According to r2SCAN meta-GGA, PrPdIn$_2$ (I4mm) has an interband ε2 (3 eV) of 15 and an interband ε2 (5 eV) of 7.9. According to r2SCAN meta-GGA, Hf$_2$PdAl$_8$ (P4/mmm) has an interband ε2 (3 eV) of 19 and an interband ε2 (5 eV) of 11.